Calculated properties

* bare Si(100) showing the p(2×2) buckled-dimer structure, reaction HfCp(NMe2)3 → Hf(C5H5)(NMe2)2* + NMe2* (dissociative adsorption), 1.18 nm² simulation cell: RPBE//r²SCAN+rVV10 (remark: r2SCAN+rVV10 missed its lab check on barriers; a barrierless path may exist; a higher saddle may lie on the way; a lower path may exist; the saddle covers only a later part of the step) activation energy relative to the initial point of the path -0.06 eV, apparent activation energy (TS relative to the separated reactants) -0.06 eV, reverse barrier 0.68 eV, overall barrier height, largest energy difference between any state and a later, higher one 0.00 eV